At the r2SCAN level, orthorhombic B2 Nb1 W1 in Pmc21 shows a small-sphere absorption in water over the 400–700 nm range of 15 μm²/μm³ and a small-sphere absorption in water over the 700–1350 nm range of 4.8 μm²/μm³. At the r2SCAN level, hexagonal Si1 Ta1 Tc1 in P-62m shows a small-sphere absorption in water over the 400–700 nm range of 7.0 μm²/μm³ and a small-sphere absorption in water over the 700–1350 nm range of 4.6 μm²/μm³. According to r2SCAN, TiRuRhSn in F-43m has a small-sphere absorption in water over the 400–700 nm range of 6.4 μm²/μm³ and a small-sphere absorption in water over the 700–1350 nm range of 3.1 μm²/μm³. According to r2SCAN, Y2Au7Al12 in P-3 has a small-sphere absorption in water over the 400–700 nm range of 13 μm²/μm³ and a small-sphere absorption in water over the 700–1350 nm range of 4.4 μm²/μm³. According to r2SCAN, trigonal N2 O1 Ti6 in P-31m has a small-sphere absorption in water over the 400–700 nm range of 15 μm²/μm³ and a small-sphere absorption in water over the 700–1350 nm range of 5.1 μm²/μm³. At the r2SCAN level, Pd6Al in R-3m shows a small-sphere absorption in water over the 400–700 nm range of 19 μm²/μm³ and a small-sphere absorption in water over the 700–1350 nm range of 4.4 μm²/μm³. According to r2SCAN, rhombohedral Ga4 Rh3 in R-3m has a small-sphere absorption in water over the 400–700 nm range of 21 μm²/μm³ and a small-sphere absorption in water over the 700–1350 nm range of 6.7 μm²/μm³. At the r2SCAN level, orthorhombic Zn1 Zr1 in Pnma shows a small-sphere absorption in water over the 400–700 nm range of 15 μm²/μm³ and a small-sphere absorption in water over the 700–1350 nm range of 5.4 μm²/μm³. At the r2SCAN+U level, hexagonal Ge3 Mn3 O15 Sr4 in P63/m shows a small-sphere absorption in water over the 400–700 nm range of 2.9 μm²/μm³ and a small-sphere absorption in water over the 700–1350 nm range of 1.1 μm²/μm³. At the r2SCAN+rVV10 level, orthorhombic In1 Se2 Y3 in Immm shows a small-sphere absorption in water over the 400–700 nm range of 22 μm²/μm³ and a small-sphere absorption in water over the 700–1350 nm range of 7.6 μm²/μm³. According to r2SCAN, rhombohedral Ga3 Ru4 W1 in R-3m has a small-sphere absorption in water over the 400–700 nm range of 6.6 μm²/μm³ and a small-sphere absorption in water over the 700–1350 nm range of 3.0 μm²/μm³. According to r2SCAN, tetragonal B2 Rh1 Ru1 Y1 in I-4m2 has a small-sphere absorption in water over the 400–700 nm range of 16 μm²/μm³ and a small-sphere absorption in water over the 700–1350 nm range of 8.1 μm²/μm³.